formula & space group & case & theory & result \\
\hline
Ba$_{2}$BiLaO$_{6}$ & C2/m & -4.5% uniaxial strain along [010], other dimensions held & r2SCAN meta-GGA & lowest Γ-point phonon frequency excluding acoustic modes (imaginary reported as negative) 36.66 cm^-1 \\
ZnAl2SeTe3 & P1 & -2.25% uniaxial strain along [001] & DFT (PBEsol) & lowest Γ-point phonon frequency excluding acoustic modes (imaginary reported as negative) 62.07 cm^-1; relative permittivity ε$_{r}$ (electronic contribution, averaged over directions) 8.314; mean long-wavelength refractive index 2.884 \\